Ta2O5 (010) [Cmmm], thickness t = 19.7 Å by SCAN (remark: doubtful: it includes the strain energy of another functional's geometry) -> surface formation energy 0.81 J/m2
BeCdSn2P4 (100) [I-4], thickness t = 8.5 Å by PBE+D3 (remark: doubtful: it includes the strain energy of another functional's geometry) -> surface formation energy 1.01 J/m2
AgAl [R-3m], (0001) surface, 9.0 Å film by r²SCAN (remark: doubtful: it includes the strain energy of another functional's geometry) -> surface formation energy 1.03 J/m2
Hf2TaC3 (010) [Immm], thickness t = 9.1 Å by GGA-PBEsol -> surface formation energy 1.88 J/m2
ZrS2 [P21/c], (001) surface, 12.4 Å film by GGA-PBEsol -> surface formation energy 0.91 J/m2
L10 FeNi (110), thickness t = 3.5 Å by MACE-MPA-0 (machine-learned potential) -> surface formation energy 2.08 J/m2
MnCoPdNi (110) [Pmm2], thickness t = 4.3 Å by GGA-PBE -> surface formation energy 1.61 J/m2
hexagonal La2O3 (0001), thickness t = 12.1 Å by GGA-PBEsol -> surface formation energy 0.77 J/m2
TaW3 (0001) [R-3m], thickness t = 3.7 Å by r²SCAN (remark: doubtful: it includes the strain energy of another functional's geometry) -> surface formation energy 3.53 J/m2
beta-CuCl (10-10), thickness t = 9.9 Å by BLYP (remark: doubtful: it includes the strain energy of another functional's geometry) -> surface formation energy -0.03 J/m2
NbAs2 [C2/m], (100) surface, 16.2 Å film by GGA-PBEsol (remark: doubtful: it includes the strain energy of another functional's geometry) -> surface formation energy 1.66 J/m2
SnSi2CGe2 (100) [Imm2], thickness t = 3.8 Å by GGA-PBEsol (remark: doubtful: it includes the strain energy of another functional's geometry) -> surface formation energy 0.93 J/m2
Li4BaN2 [I41/amd], (110) surface, 6.8 Å film by PET-OMAD-S (machine-learned potential) -> surface formation energy 1.04 J/m2
HfTiN (100) [Pmn21], thickness t = 4.7 Å by PET-OMat-S (machine-learned potential) -> surface formation energy 2.26 J/m2
Li4Mg2AuGa (11-20) [R3m], thickness t = 6.9 Å by GGA-PBE -> surface formation energy 0.77 J/m2
AgCu2AuSn2 (100) [I4mm], thickness t = 4.2 Å by SevenNet-0 (machine-learned potential) -> surface formation energy 0.66 J/m2